Simulation summary

Formula & Symmetry & Functional & Average volume per atom [Å3/atom] \\
\hline
H8N2ClF & F-43m & HSE06 & 8.0 \\